Calculated properties

Zn₅SSe₂Te₂(112̄0) slab [R3m], thickness t = 8.1 Å by AM05 (remark: doubtful: it includes the strain energy of another functional's geometry) => surface energy σ 0.29 J m-2
CdScInO₄ [R3m] by DFT (r2SCAN) => average volume per atom 13.7 Å³/atom
ZrTi3Co4Sb4 [P-43m] by DFT-PBEsol => electron band mass 1.98 mₑ
HfS2, sheet by DFT-PBEsol => electron affinity χ 5.92 eV